First-principles data

* NiPtCuAl [Pmmm], on the lattice of AgPtCuAl: SevenNet-l3i5 (machine-learned potential) (remark: without LO-TO splitting) ω_max(Γ) 234 cm^-1
* BaSc2HfO6 [R3]: PBEsol enthalpy of formation -3.43 eV atom⁻¹